Formula & Case & Theory & Remark & Shortest Ru-Ru distance in the cluster [Å] & Nearest-neighbor distance to a surface N atom [Å] & sum of the Bader charges of the cluster atoms [e] & m$_s$ of the cluster (Hirshfeld, net) [μB] & Adhesion energy relative to the free cluster frozen in its supported geometry (positive = bound) [eV] \\
\hline
2-atom Ru cluster on θ-TaN(0001) with a full layer of NH in the sites of the next N & lowest flat-lying form & PBEsol & an idealized termination; the flat form isn't level & 2.17 & 1.93 & 0.52 & 0.0 & 2.94 \\